Crystal  Space group  System  Method  Remark  Result
Ru (ruthenium metal)  #194  cleavage along a (0001) plane doped with Se at Ru sites, 3.95 Se per nm² or 1 per 4 primitive cells of the plane, neutral cell, cut between atomic planes 2.13 Å apart  r2SCAN+rVV10 on r2SCAN geometries  not checked against measurements  change in unrelaxed cleavage energy per Se atom with respect to the pristine crystal -2.58 eV; rigid-block cohesive strength estimated at the separation of maximum traction in r2SCAN 31.1 GPa; peak traction change Δσ_max/σ_max,0 relative to the pure crystal (estimated at the r²SCAN peak opening) -26.1 %
gaseous BH2(NEtMe)  -  name: (ethylmethylamino)borane  binary-encounter-Bethe (BEB) theory on Hartree-Fock orbitals with an ωB97M-V threshold  this method missed its lab check  maximum total electron-impact ionization cross section 12.5 Å²
otherwise clean Ge(001)-2×1  -  reaction Al(CH3)2* → AlCH3* + CH3* (decomposition of an adsorbed fragment; the group's CH3 moves to a surface Ge atom that is three or more bonds from its site, and its Al atom bonds to a surface Ge atom that is two bonds from its site) at the two atoms of one dimer (Ge-Al(CH3)2 and Ge-CH3), 2.56 nm² cell  HSE06-D3(BJ)//r2SCAN+rVV10  not checked against measurements; a state with two lone dangling bonds may have a lower, spin-polarized form  reaction energy ΔE -0.05 eV
ordered Hf0.5Zr0.5O2  #7  W–Sr defect pair (W_{Hf}–Sr_{Hf}), polar orthorhombic phase, Hf and Zr in alternate (001) planes, charge -2, spin 1, about C1 symmetry, nucleus: O with 2 Zr at 2.08 to 2.35 Å, 1 W at 2.12 Å and 1 Hf at 2.21 Å, 2.12 Å from the atom with the most spin  DD-PBE0 on HSE06 geometries  -  isotropic hyperfine parameter a for ¹⁷O 0.71 MHz; ¹⁷O dipolar hyperfine coupling T (A∥ = a_iso + 2T) 2.23 MHz; ¹⁷O CQ -2.86 MHz; net spin within the atom's Voronoi cell 0.047 electrons
the gas-phase ligand exchange Ni(Me-amd)2 + AlH3 → NiH(Me-amd) + AlH2(Me-amd)  -  Me-amd: N,N'-dimethylacetamidinate  ωB97M-V//ωB97X-D3(BJ)  not checked against measurements; spin-contaminated  enthalpy of the singlet transition state for step 1 of 2 relative to the separated reactants at 298 K -136.6 kJ mol⁻¹
sinoite (disilicon dinitride oxide)  -  Ti atom occupying a Si lattice site, net spin 1 μB at charge -1 and 2 μB at charge -2  DFT-HSE06  one charge is never the lowest (negative U); such values missed their lab check  emission FWHM at 0 K for hole capture in charge state -2 0.59 eV
the reaction cyclo[CCCHCHCCHCHCH]* → CHCHCCCHCHCCH* on Rh(100)  -  -  harmonic transition-state theory on RPBE//rev-vdW-DF2  -  log10(kf/s⁻¹) at 200 °C 4.3; log10(kf/s⁻¹) at 300 °C 6.0; log10(kf/s⁻¹) at 400 °C 7.2; log10(k_rev/s⁻¹) at 300 °C -5.5
oxidative addition reaction IrCl3 + SiH2Cl2 → Ir(SiH2Cl)Cl4 in the gas phase  -  -  CCSD(T)//ωB97X-D3(BJ)  the same calculation in ωB97M-V missed its lab check on activation energies; a large T1 diagnostic; strong spin-orbit coupling is left out; its basis overbinds saddles with such heavy atoms, so the barrier is probably too low  enthalpic barrier at 298 K from infinitely separated reactants along the triplet reaction path 1.0 kJ mol⁻¹
monoclinic hafnia  -  Ta–La defect pair (Ta_{Hf}–La_{Hf}), charge +1, spin 1/2, about C1 symmetry, nucleus: Ta with 7 O at 1.89 to 2.23 Å, part of the defect, 3.91 Å from the atom with the most spin  PBEsol on HSE06 geometries  -  net spin within the atom's Voronoi cell 0.000 electrons
gas-phase dissociative ionization e⁻ + MnCp(CO)(PH3) → Mn(CO)(PH3)⁺ + Cp + 2 e⁻  -  -  B2GP-PLYP-D3(BJ)//ωB97X-D3(BJ)  not checked against measurements; a ground state's spin is unsure; spin-contaminated  0 K thermochemical threshold energy 9.16 eV
zinc-blende Si0.5Ge0.5  -  vacancy–Sb defect pair (V_{Si}–Sb_{Si}), an ordered alloy, net spin 2 μB at charge -1 and 1 μB at charge -2  HISS  the same atoms are lower as another defect; the spin is unsure; it has rearranged away from the named sites; such values missed their lab check  energy released on relaxing charge state -2 from the equilibrium geometry of charge state -1 to its own 0.64 eV
(010)-oriented β-Ga2O3 with a hydroxylated surface (terminal OH: 5.8 × 10¹⁴ cm⁻², bridging OH: 5.8 × 10¹⁴ cm⁻²)  -  O atom (in C2F3O2; bonded to C, and to Ga of the surface; one of 2 alike) of the adsorbed product of the step OH* + CF3COOH → O2CCF3* + H2O, coverage 0.73 per nm²  PBEsol ΔSCF on r2SCAN+rVV10 geometries  its lab check passed, but had no case like this; the product may have lower forms  O 1s binding energy (referenced to the vacuum level of the adsorbate-free surface, calibrated to one measured line) 537.47 eV; O 1s chemical shift referenced to the substrate's own O 1s line 1.70 eV